Calculated properties

Within PBEsol, cubic Ti3Sn (space group No. 221) (uniaxially strained by +0.5% along [111]) is found to have a volume of 17.4 Å³ per atom.

monoclinic YAuS2 (space group No. 10) was studied in HSE06, where its computed bandgap equals 1.77 eV.

rhombohedral Ag3TaSSe3 (space group No. 160) was studied in HSE06, where its heat of formation equals -0.57 eV per atom.

Within LDA, rhombohedral Sn2GeSi (space group No. 160) (under biaxial strain of +3% in the (0001) plane, other dimensions fixed) is found to have an E(ε) − E(0) of 20.98 meV/atom and a mean in-plane stress σ∥ (positive = tensile) of 3.794 GPa.